DFT results

Q: What does r²SCAN give for β-Mn-type Mo3Al2C (uniaxially strained by +1.6% along [111], zero transverse strain) (remark: doubtful: a reported test of magnetic order or of stability may not show what is said of it)?
A: The maximum first-shell bond length around aluminum is 2.987 Å.

Task: estimate the HSE06+D3 result for InAlS2Se in Cmc2_1 (biaxially strained by +1.5% in the (010) plane).
Answer: maximum first-shell bond length around aluminum 2.417 Å and out-of-plane strain normal to (010) -1.164 %

Task: estimate the r²SCAN result for In3AlP3As in Cm (-1.2% biaxial strain in the (010) plane).
Answer: maximum first-shell bond length around aluminum 2.439 Å and out-of-plane strain normal to (010) 0.843 %

Task: estimate the r²SCAN result for aluminum bismuth sulfide (AlBiS) in Cmc2_1 (biaxially strained by -3% in the (001) plane).
Answer: maximum first-shell bond length around aluminum 2.352 Å and out-of-plane strain normal to (001) 1.258 %

Task: estimate the r²SCAN result for intermetallic Mo2Co3Al in Cmmm (at a pressure of 4 GPa).
Answer: maximum first-shell bond length around aluminum 2.688 Å and change in cell volume -1.556 %

Task: estimate the r²SCAN result for intermetallic IrRh5Al8 in P2/m (biaxially strained by +1.5% in the (001) plane).
Answer: maximum first-shell bond length around aluminum 3.112 Å and out-of-plane strain normal to (001) -1.233 %

Q: What does HSE06 give for YAP (yttrium monoaluminate) (biaxially strained by -0.5% in the (001) plane)?
A: The maximum first-shell bond length around aluminum is 1.917 Å and the out-of-plane strain normal to (001) is 0.381 %.

Task: estimate the r²SCAN result for Al3Te2Se2 in C2/m (biaxially strained by +0.75% in the (100) plane).
Answer: maximum first-shell bond length around aluminum 2.953 Å and out-of-plane strain normal to (100) -0.393 %

Task: estimate the r²SCAN result for Ba3Sr3Ir3Al2Ga in Cm (ε_[010] = +1.6%, uniaxial).
Answer: maximum first-shell bond length around aluminum 2.504 Å and avg. transverse strain εT -0.533 %

Q: What does r²SCAN give for ordered In0.25Al0.75P0.75Sb0.25 in Pmm2 (ε_[001] = +2%, uniaxial)?
A: The maximum first-shell bond length around aluminum is 2.620 Å and the avg. transverse strain εT is -0.637 %.

Q: What does HSE06+D3 give for In3Al3Se2Te4 in Cm (biaxially strained by +0.5% in the (001) plane)?
A: The maximum first-shell bond length around aluminum is 2.726 Å and the out-of-plane strain normal to (001) is -0.173 %.

Q: What does r²SCAN give for ordered In0.5Al0.5P0.5Sb0.5 in P2_1/m (biaxially strained by -2% in the (001) plane)?
A: The maximum first-shell bond length around aluminum is 2.497 Å and the out-of-plane strain normal to (001) is 1.343 %.

Q: What does r²SCAN give for intermetallic Ag2Al in Pmmn (biaxially strained by -0.5% in the (001) plane)?
A: The maximum first-shell bond length around aluminum is 2.953 Å and the out-of-plane strain normal to (001) is 0.503 %.

Q: What does r²SCAN give for Zn2GaAl in C2/m (+2.4% biaxial strain in the (001) plane)?
A: The maximum first-shell bond length around aluminum is 2.882 Å and the out-of-plane strain normal to (001) is -3.462 %.

Q: What does r²SCAN give for zirconium aluminum oxide (Zr3AlO) in Cmcm (biaxially strained by +0.5% in the (001) plane)?
A: The maximum first-shell bond length around aluminum is 2.927 Å and the out-of-plane strain normal to (001) is -0.381 %.

Task: estimate the r²SCAN result for intermetallic Ti2CuAl in Pmmm (biaxially strained by +1.5% in the (001) plane).
Answer: maximum first-shell bond length around aluminum 2.913 Å and out-of-plane strain normal to (001) -1.059 %

Q: What does r²SCAN give for tantalum aluminum silicide (TaAlSi) in P2_1/m (biaxially strained by -0.75% in the (010) plane)?
A: The maximum first-shell bond length around aluminum is 3.119 Å and the out-of-plane strain normal to (010) is 0.806 %.

Q: What does r²SCAN give for In3Al2P2N2As in Pm (+1% uniaxial strain along [001])?
A: The maximum first-shell bond length around aluminum is 2.491 Å and the avg. transverse strain εT is -0.251 %.

Task: estimate the r²SCAN result for intermetallic Rh5Al3 in Cmmm (biaxially strained by +1% in the (001) plane).
Answer: maximum first-shell bond length around aluminum 3.240 Å and out-of-plane strain normal to (001) -0.909 %

Task: estimate the r²SCAN result for ordered In0.5Ga0.25Al0.25Sb0.5As0.5 in Cm (ε_[001] = -1.6%, uniaxial).
Answer: maximum first-shell bond length around aluminum 2.719 Å and avg. transverse strain εT 0.409 %

Task: estimate the r²SCAN result for PtCo2CuRuAl5 in Cm (ε_[010] = -1.5%, uniaxial).
Answer: maximum first-shell bond length around aluminum 3.042 Å and avg. transverse strain εT 0.456 %

Q: What does r²SCAN give for Ga2Al3O8 in C2/m (-0.5% uniaxial strain along [100])?
A: The maximum first-shell bond length around aluminum is 1.955 Å and the avg. transverse strain εT is 0.162 %.

Task: estimate the r2SCAN+rVV10 result for AlB2N3 in Cm (at a pressure of 4.5 GPa).
Answer: maximum first-shell bond length around aluminum 1.949 Å and change in cell volume -4.993 %

Task: estimate the HSE06+D3 result for aluminum indium selenide (AlIn2Se3) in P1.
Answer: maximum first-shell bond length around aluminum 2.694 Å